{"compound": "Y2Cu2Ge3", "space_group": "Cmcm, #63", "method": "r²SCAN+rVV10", "bulk modulus B0 [GPa]": 105}
{"compound": "BaPb2O2Te", "space_group": "P21/m, #11", "method": "r²SCAN+rVV10", "bulk modulus B0 [GPa]": 31}